Simulation summary

Compound  Case  Theory  Remark  Result
Ir(211) with adsorbed CH2CH(CH2)O  -  rev-vdW-DF2  -  net Bader charge on the adsorbate -0.56 e; work function change on adsorption (one adsorbate per 1.09 nm²) -0.29 eV; highest harmonic wavenumber of the adsorbate 3000 cm-1
Mo(110) with adsorbed SiHCl3 and no other surface species or termination layer  coverage 0.89 per nm², intact  r²SCAN+rVV10  at best metastable, as a reacted form is lower in r2SCAN+rVV10  net Bader charge on the adsorbate -0.14 e; work function change on adsorption -1.09 eV
Hf(NEtMe)4 adsorbed on amorphous SiO2 with 4.1 F per nm²  coverage 0.69 per nm², intact  r²SCAN+rVV10  one small patch, and a learned potential made the glass; the surface is metastable, as it has a lower form  net Bader charge on the adsorbate 0.10 e; vacuum level shift on adsorption -0.99 eV
OH on the pristine bixbyite In2O3 (111) surface  coverage 0.56 per nm², intact  r²SCAN+rVV10  -  net Bader charge on the adsorbate -0.69 e; vacuum level shift on adsorption -0.19 eV; magnitude of the adsorbate's Hirshfeld spin moment 0.00 μB
SiH2(NMe2)2 adsorbed on bare cubic TaN(100), distorted  coverage 0.65 per nm², intact  r²SCAN+rVV10  the thin slab distorts; the surface is metastable, as it has a lower form  net Bader charge on the adsorbate 0.19 e; work function change on adsorption -0.60 eV
MoI adsorbed on Si-terminated Mo3Si(110)  -  rev-vdW-DF2  -  net Bader charge on the adsorbate 0.04 e; work function change on adsorption (one adsorbate per 1.35 nm²) 0.33 eV; highest harmonic wavenumber of the adsorbate 253 cm-1
(CH3)2AlCl adsorbed on unterminated GaN(10-10)  coverage 1.01 per nm², intact  r²SCAN+rVV10  at best metastable, as a reacted form is lower in r2SCAN+rVV10  net Bader charge on the adsorbate 0.11 e; vacuum level shift on adsorption 0.34 eV
CH on N-precovered Ru(0001) (3.9 N/nm²)  1.02 nm² cell  rev-vdW-DF2  the search may have missed a lower arrangement of the layer  net Bader charge on the adsorbate -0.41 e; work function change on adsorption -0.15 eV; highest harmonic wavenumber of the adsorbate 3017 cm-1
SiOC(CH3)(CHC(CH3)(O)) adsorbed on Ni(111)  -  rev-vdW-DF2  -  net Bader charge on the adsorbate -0.04 e; work function change on adsorption (one adsorbate per 0.85 nm²) -0.90 eV; highest harmonic wavenumber of the adsorbate 3047 cm-1
CH2CCH bound to the (001) face of β-Mo2N terminated by both molybdenum and nitrogen  -  rev-vdW-DF2  -  net Bader charge on the adsorbate -1.10 e; work function change on adsorption (one adsorbate per 1.08 nm²) 0.12 eV; highest harmonic wavenumber of the adsorbate 3073 cm-1
W(110) with adsorbed BO  -  rev-vdW-DF2  -  net Bader charge on the adsorbate -0.96 e; work function change on adsorption (one adsorbate per 1.14 nm²) 0.09 eV; highest harmonic wavenumber of the adsorbate 1263 cm-1
Co(0001) with adsorbed CH3CH2C(O)CHCHCHCH  -  rev-vdW-DF2  -  net Bader charge on the adsorbate -1.18 e; work function change on adsorption (one adsorbate per 0.85 nm²) -1.16 eV; highest harmonic wavenumber of the adsorbate 3013 cm-1